DFT results

## wurtzite AlN in P63mc, Be on Al's site next to Ti on Al's site, charge -1, spin 1/2, about Cs symmetry, nucleus: Al with 4 N at 1.85 to 1.92 Å, 3.07 Å from the atom with the most spin, mean of 2 alike
r2SCAN on HSE06 geometries results
remark: the isotropic part lacks core polarization
isotropic ²⁷Al hyperfine coupling a: 5.63 MHz
axial ²⁷Al hyperfine coupling b (A∥ = a + 2b): 0.96 MHz

## α-aluminium oxide in R-3c, no. 167, calcium at the aluminum position complexed with a hydrogen interstitial defect, charge +1, spin 1/2, about C1 symmetry, nucleus: Al with 6 O at 1.79 to 2.24 Å, 2.24 Å from the atom with the most spin
PBEsol on HSE06 geometries results
remark: the isotropic part lacks core polarization
isotropic ²⁷Al hyperfine coupling a: -13.4 MHz
axial ²⁷Al hyperfine coupling b (A∥ = a + 2b): -0.02 MHz